Simulation summary

formula & space group & system & functional & remark & result \\
\hline
elementary step Si$_{2}$H$_{6}$* → SiH$_{3}$SiH$_{2}$* + H* on the Co/Si-terminated CoSi(100) surface precovered by 2.6 acac nm⁻² & - & 1.56 nm² cell, acac: acetylacetonate & rev-vdW-DF2 & this method missed its lab check on clean surfaces' barriers; the surface itself rearranges; the layer rearranges into a higher form than its reference, and a lower one may exist; it may split as it lands & forward barrier E$_{a}$,fwd, referenced to the adsorbed reactant 0.24 eV \\
NiSi2 & Fm-3m & fluorite-type structure, in tension along [111], other stresses relaxed & r²SCAN & - & frequency of the softest non-translational phonon mode in a small supercell under 17.5% tensile strain (negative values denote imaginary modes) 2.40 THz; frequency of the softest non-translational phonon mode in a small supercell under 25% tensile strain (negative values denote imaginary modes) 1.25 THz \\
amorphous In-Zn oxide (In:Zn = 1:2) & - & In atom (bonded to 5 O; 2.68 Å from the defect) at interstitial H (charge +1; as a hydroxyl; nearest metals Zn at 2.4 Å, Zn at 2.5 Å, In at 2.7 Å, In at 2.7 Å and Zn at 3.0 Å) & LAK on r2SCAN geometries & such values missed their lab check, which had only other elements; a learned potential made the glass & quadrupole coupling constant C_Q of ¹¹⁵In 134 MHz \\
rock-salt MgO with 4 Y for Mg and 2 Mg vacancies in 16 formula units & - & lowest arrangement found, stress-free, space group C2 & r2SCAN+rVV10 & not checked against measurements & avg. bond distance for Y 2.240 Å; shortest bond distance involving yttrium 2.124 Å; Y effective coordination number 5.6; largest Y displacement magnitude u$_{max}$ from ideal positions 0.32 Å; avg. bond distance for Mg 2.117 Å; shortest bond distance involving magnesium 1.984 Å \\
gallium(III) antimonide (GaSb) & - & Au interstitial defect & HSE & - & distance between Au and its nearest neighbor Ga in the +1 charge state 2.59 Å; distance between Au and its nearest neighbor Ga in the 0 charge state 2.65 Å \\
NH$_{2}$/NH-terminated a-Si$_{3}$N$_{4}$ (4.3 NH$_{2}$ nm⁻², 4.3 NH nm⁻²) & - & C atom (in a molecule with no bond to the surface; bonded to O and 2 C; one of 2 alike) of intact adsorbed hexafluoroacetylacetone (enol), adsorption density 0.86 nm⁻² & r2SCAN+rVV10 & one small patch, and a learned potential made the glass; the surface is metastable, as it has a lower form; at best metastable, as a reacted form is lower & d(C–O) 1.24 Å; smallest bonded C–C distance 1.43 Å; longest C–C bond length 1.54 Å; vertical offset Δz from the highest non-H atom of the pre-adsorption surface 1.3 Å \\
first intermediate species in the splitting of the Si–O linkage of Si(OH)$_{2}$F–OSiH$_{3}$ (a molecular cluster model of SiO$_{2}$) by H$_{3}$PO$_{4}$ attack in water & - & no further explicit waters, etchant at 1 mol/L, associative path; at this point: adduct & ωB97M-V/SMD//B3LYP-D4 & - & Wiberg bond order (WBO) of the silicon–oxygen bond to the leaving group 0.70; IAO atomic charge at the Si centre 1.94 e; partial charge on the leaving oxygen from intrinsic atomic orbital analysis -1.02 e \\
gallium mononitride (GaN) & - & B–F defect pair (B$_{\mathrm{Ga}}$–F$_{\mathrm{i}}$), charge -1, C3v symmetry, local vibrational mode: the 3rd highest of 7, mostly of atoms other than the defect's F and B, 2-fold degenerate & r²SCAN & - & fraction of the mode's kinetic energy on one N atom 2.16 Å from the defect F atom 0.50; mode kinetic energy fraction on the top contributor of 3 nearby N atoms 0.15; squared amplitude of the normalised mass-weighted eigenvector on a nearby N atom (2nd largest value among 3 such atoms) 0.12; squared amplitude of the normalized mass-weighted eigenvector on a nearby N atom (3rd largest value among 3 such atoms) 0.10 \\
near-interface Si dangling bond (two C and one O back-bonds) at SiO$_{2}$/3C-SiC(001) & - & 0.8 Å into the 3C-SiC from interface 1, total charge 0, reaction: Si• + H2O → Si-OH + H & RPBE + transition-state theory with a kT/h prefactor & one path at one site in one model; the bonds that change differ from those named; a higher saddle may be missing; more than one step, with one saddle converged; not checked against measurements & base-10 logarithm of the zero-point-corrected forward rate in s⁻¹ at 125 °C -16.4; base-10 logarithm of the zero-point-corrected forward rate in s⁻¹ at 400 °C -4.2 \\
nickel monoaluminide (NiAl) & Pm$\bar{3}$m & random substitution of aluminum by tin, 12% of Al sites, equivalent to 6.1 per 100 total lattice sites & GGA-PBEsol & - & crystallographic density D$_{x}$ 6.62 g/cc; volume change relative to the perfect crystal with the same number of lattice sites (uncertainty at least 0.5 percentage points) 4.2 % \\
short-circuited TiN(111)/Hf$_{0.5}$Zr$_{0.5}$O$_{2}$(001)/TiN(111) capacitor with a polar Pca2_1 film and N-terminated electrodes & - & 8 cation planes thick, ordered alloy, rock-salt TiN strained to fit the film, abrupt single-domain model, polarization counted from cubic fluorite, with 1/2 O added for each outermost cation at its top interface, polarized toward the top interface, at the interface that the polarization points away from & r2SCAN+rVV10 & not checked against measurements; an electrode reconstructed & interfacial separation (outermost film cations to first electrode plane) 3.61 Å; rumpling of the electrode's first atomic plane 0.25 Å; net charge of the nearer electrode half by Bader partitioning, normalised to interface area 2.29 e/nm²; mean Bader charge on the outermost oxygen atoms of the film -1.29 e; max. height of film O above the film's terminating cation layer 1.32 Å \\
Ge4SeS3 & P-1 & Sb on Se's site, an ordered alloy, in the growth that favours it most, with chemical potentials relative to the elements of 0 eV for Sb and -0.48 eV for Se & r2SCAN+rVV10 with HSE06 band edges & the defect may not keep this charge in a larger cell; not checked against measurements & defect formation energy at the valence band maximum (q = +2) 1.41 eV \\
amorphous indium-gallium oxide (1:1 In:Ga) & - & In atom (neighbours O at 2.05, 2.06, 2.08, 2.21 and 2.35 Å; nearest metal In at 3.01 Å; 2.61 Å from the defect) at interstitial H (charge +1; as a hydroxyl; nearest metals In at 2.6 Å, In at 2.6 Å, In at 3.0 Å, In at 3.4 Å and In at 3.4 Å) & r²SCAN & not checked against measurements; a learned potential made the glass; without the cell's charged background, about 0.2 eV higher per unit of positive charge; with the core hole its sign may differ & initial-state In 1s binding energy relative to the average for indium in the defect-free film 0.03 eV; In 1s binding energy shift in the initial-state approximation, relative to the same atom without the defect 0.36 eV \\
Y atom occupying an Ta site in amorphous Ru$_{37}$Ta$_{37}$N$_{26}$ & - & mean value over the sites sampled & r²SCAN & not checked against measurements; a learned potential made the glass; only 2 sites gave a value; sites were chosen for an easy hop of the host's atom & migration energy for exchange with a neighbouring Ta vacancy 0.43 eV \\
bare cobalt (0001) substrate & - & band of the C-C stretch of CH bonded to two C (mixed with the bend of CH bonded to two C and Co; the highest in wavenumber of 4 such; 2 modes per cell) at the reacting site after the step aniline → NHPh* + H* (aniline dissociates at a bond to H), simulation cell of 0.8 nm² & rev-vdW-DF2 & such values missed their lab check in r2SCAN+rVV10; the product may have lower forms & ω$_{harm}$ (intensity-weighted mean) 1418 1/cm \\
bulk crystalline CuCl$_{2}$ & C2/m & etch reaction CuCl2(s) + 2 SMe2(g) → CuCl2(SMe2)2(g) & rev-vdW-DF2//r2SCAN+rVV10 & only r2SCAN+rVV10 has a lab check's verdict & overall ΔE per removed atom -0.35 eV \\
amorphous gallium-zinc oxide (2:1 Ga:Zn) & - & O atom (bonded to 1 Ga and 3 Zn; to 2 Ga and 3 Zn without the defect; 2.32 Å from the defect) at an O vacancy holding two H (charge +2; as one H on metal and a hydroxyl; the missing O was bonded to 2 Ga and 2 Zn; nearest metals Ga at 1.9 Å, Zn at 1.9 Å, Ga at 2.4 Å, Zn at 2.5 Å and Zn at 3.3 Å) & r²SCAN & such values missed their lab check; a learned potential made the glass & nuclear quadrupole coupling constant C_Q of ¹⁷O -3.36 MHz; electric field gradient asymmetry parameter 0.66 \\
underdense amorphous InGaZnO$_{4}$ of density 4.75 g/cm³ & - & O atom (neighbours In at 2.09 Å (which has 5 O), In at 2.12 Å (5 O), In at 2.15 Å (4 O); 2.46 Å from the defect) at an O vacancy (charge 0; the missing O was bonded to 3 In; nearest metals In at 1.7 Å, In at 1.9 Å, In at 2.0 Å, Zn at 3.1 Å and Zn at 3.4 Å), spectral broadening 1 eV, measured ZnO peak used as the energy calibration standard & r2SCAN with a full core hole & not checked against measurements; a learned potential made the glass & cross section at the 1st of 4 maxima in the O K-edge NEXAFS spectrum 0.91 Mb; O K-edge XAS peak cross-section (peak 2 of 4) 0.68 Mb; O K-edge XANES peak cross-section (peak 3 of 4) 0.63 Mb; σ$_{abs}$ at the 4th of 4 O K-edge maxima 0.57 Mb \\
ordered Sc$_{0.125}$Al$_{0.875}$N & Cm & Mn replacing Al, ordered-alloy cell, site 2a, N coordination number 4, mean interatomic distance to these N atoms 1.91 Å & HSE & - & distance between Mn and its nearest neighbor N in the +2 charge state 1.76 Å; off-centre displacement of the Mn atom at charge +2 0.02 Å; distance between Mn and its nearest neighbor N in the +1 charge state 1.85 Å; off-centre displacement of the Mn atom at charge +1 0.07 Å; distance between Mn and its nearest neighbor N in the 0 charge state 1.96 Å; off-centre displacement of the Mn atom at charge 0 0.06 Å \\
HfO2/SiO2 on Si(110) & - & O atom (bonded to 4 Hf at 2.11 to 2.66 Å; 2.2 Å from the defect's centre; 1.7 Å into the amorphous HfO2 from the SiO2/HfO2 interface nearest the channel's upper face) at an O vacancy (charge +2; 3.5 Å into the amorphous HfO2 from the SiO2/HfO2 interface nearest the channel's upper face) in a stack & PBEsol ΔSCF on HSE06 geometries & atoms' shifts narrowly missed their lab check; one small model of the interface; includes a wider rearrangement of the stack; atoms move off their sites; the defect has rebonded away from its first site; a final state kept from drawing electrons into an empty level; includes this model's interface dipole & O 1s core-level shift relative to the mean binding energy inside the defect-free amorphous SiO$_{2}$ on the channel's upper face -0.89 eV; initial-state contribution to the O 1s core-level shift, referenced to the mean line in the defect-free amorphous SiO$_{2}$ on the channel's upper face 0.32 eV; ΔE$_{FS}$(O 1s) relative to the mean line in defect-free amorphous SiO$_{2}$ on the channel's upper face -1.21 eV \\
MgZn7Se8 & F-43m & interstitial Mo, an ordered alloy & HSE & a lower state may be missing; less sure for a partly filled d or f shell; the host's gap may be too narrow; this method missed its lab check & (+2/+3) thermodynamic transition level above the valence band edge 0.69 eV; (+2/+3) thermodynamic transition level below the conduction band edge 1.81 eV; (+1/+2) thermodynamic transition level above the valence band edge 1.43 eV; (+1/+2) thermodynamic transition level below the conduction band edge 1.07 eV; (0/+1) thermodynamic transition level above the valence band edge 2.27 eV; (0/+1) thermodynamic transition level below the conduction band edge 0.23 eV \\
amorphous gallium-zinc oxide (5:1 Ga:Zn) & - & Ga atom (bonded to 5 O; 3.79 Å from the defect) at interstitial H (charge +1; as a hydroxyl; nearest metals Ga at 2.4 Å, Zn at 2.6 Å, Ga at 2.6 Å, Zn at 3.1 Å and Ga at 3.1 Å) & HSE06 on r2SCAN geometries & such values missed their lab check; a learned potential made the glass; includes a lasting rearrangement of the glass & ⁷¹Ga NMR quadrupolar coupling parameter C_Q 7.1 MHz \\
the reaction Rh(cod)(Cp)* → Rh(cyclo[CH2CH2CHCHCH2CHCHCH])(Cp)* + H* on Rh(111) precovered with 7.6 CO per nm² & - & 1.57 nm² cell, cod: 1,5-cyclooctadiene & harmonic transition-state theory on r2SCAN+rVV10//rev-vdW-DF2 & the same calculation in rev-vdW-DF2 missed its lab check on clean surfaces' barriers; the barrier may be too high, as the path starts above the reactants' lowest state; any barrier to entering the layer is left out; the slab's lower magnetic state isn't used; may be too fast, as any rise to the separated fragments isn't counted & common logarithm of the reaction probability per surface collision from the gas phase at 300 °C, layer blocking not included 0.0 \\
wurtzite AlN & P63mc & Li on Al's site next to Li on Al's site, charge -1, spin 1/2, about C1 symmetry, nucleus: Li with 3 N at 1.93 to 1.96 Å, part of the defect, 3.1 Å from the atom with the most spin & PBEsol on HSE06 geometries & the ground state is unsure & ⁷Li Fermi contact coupling A$_{iso}$ -0.22 MHz; ⁷Li dipolar hyperfine coupling T (A∥ = a$_{iso}$ + 2T) 0.69 MHz; e²qQ/h for ⁷Li -0.44 MHz; net spin within the atom's Voronoi cell 0.005 electrons \\
α-cristobalite SiO2(101) with 4.9 single silanols per nm² & - & reaction O-ZnMe* + NH3 → O-Zn(NH2)* + CH4 (co-reactant's ligand exchange; following O-H* + ZnMe2 → O-ZnMe* + CH4; the grafted Zn is bonded to one O of the surface), 1.63 nm² cell & r2SCAN+rVV10 & - & ε$_{HOMO}$ of the starting slab relative to the vacuum level -7.17 eV; E$_{LUMO}$ of the slab vs. vacuum (before the step) -1.55 eV; position of the slab's highest filled level on the vacuum scale following the reaction and release of any volatile product -6.12 eV; post-reaction slab LUMO (vs. vacuum, any volatile product removed) -1.65 eV \\
the reaction SiH3CH3* → CH3* + SiH3* on Si-terminated tetragonal MoSi2(112) precovered with 6.5 Br per nm² & - & 1.24 nm² cell & RPBE//rev-vdW-DF2 & the surface itself rearranges; the layer rearranges into a higher form than its reference, and a lower one may exist; the layer has a lower arrangement that the search missed & E$_{a}$,rev (from separately adsorbed products) 2.63 eV \\
Pt(acac)2(g) + Cl(g) → Pt(CH$_{3}$C(O)CHC(CH$_{2}$)O)(acac)(g) + HCl(g) & - & acac: acetylacetonate & transition-state theory with Eckart tunneling on r2SCAN-D4//ωB97X-D3(BJ) & not checked against measurements & common logarithm of the high-pressure limiting rate coefficient in cm³ molecule⁻¹ s⁻¹ at 100 °C -9.4; common logarithm of the high-pressure limiting rate coefficient in cm³ molecule⁻¹ s⁻¹ at 200 °C -9.4; common logarithm of the high-pressure limiting rate coefficient in cm³ molecule⁻¹ s⁻¹ at 300 °C -9.3; common logarithm of the high-pressure limiting rate coefficient in cm³ molecule⁻¹ s⁻¹ at 400 °C -9.3 \\
amorphous Al2O3 with 7.2 OH per nm² & - & C atom (in a molecule with no bond to the surface; bonded to H, 2 C and Ru; one of 5 alike) of intact adsorbed (2,4-dimethylpentadienyl)(ethylcyclopentadienyl)ruthenium, coverage 0.90 per nm² & HSE06 ΔSCF on r2SCAN+rVV10 geometries & not checked against measurements; one small patch, and a learned potential made the glass; the surface is metastable, as it has a lower form & core-level C 1s binding-energy shift (relative to C bonded to H, 2 C and Ru in gaseous Ru(EtCp)(dmpd), a mean over 5 such atoms) -0.21 eV \\
amorphous Ga$_{2}$O$_{3}$ (a-Ga$_{2}$O$_{3}$) & - & O atom (bonded to 3 Ga; 3.46 Å from the defect) at interstitial H (charge +1; as a hydroxyl; nearest metals Ga at 2.3 Å, Ga at 2.4 Å, Ga at 2.4 Å, Ga at 2.5 Å and Ga at 2.9 Å) & LAK on r2SCAN geometries & such values missed their lab check; a learned potential made the glass & nuclear quadrupole coupling constant C_Q of ¹⁷O 6.57 MHz \\
gas-phase dissociative ionization e⁻ + Cr(CO)4(NCMe) → Cr(CO)4⁺ + MeCN + 2 e⁻ & - & NCMe: acetonitrile & r2SCAN-D4//ωB97X-D3(BJ) & not checked against measurements; a ground state's spin is unsure & thermodynamic threshold (T = 0 K) 9.22 eV \\
tantalum(IV) carbide (TaC) & Fm$\bar{3}$m & freestanding 1.11-nm-thick (110)-oriented thin film, 7-layer slab at 300 K, current in the [001] direction & PBEsol + non-self-consistent spin-orbit coupling on rescaled r2SCAN geometries & not checked against measurements & ballistic Landauer conductance per unit width at μ − E$_{F}$ = -0.2 eV 10.2 G₀/nm; ballistic Landauer conductance per unit width at μ − E$_{F}$ = -0.1 eV 9.85 G₀/nm; ballistic Landauer conductance per unit width at μ − E$_{F}$ = +0.1 eV 10.5 G₀/nm; ballistic Landauer conductance per unit width at μ − E$_{F}$ = +0.2 eV 10.7 G₀/nm \\
F-43m GaP containing 7.7×10²⁰ cm⁻³ of S_P defects (3.12% of P sites) & - & non-SOC calculation, ordered array of neutral impurities, host at its undoped r2SCAN lattice constants & HSE06 on r2SCAN geometries & not checked against measurements; the sampled k-points may miss some valleys & electron Fermi energy (E$_{F}$ − E$_{c}$) with the donors replaced by host atoms and their electrons compensated by jellium 0.232 eV \\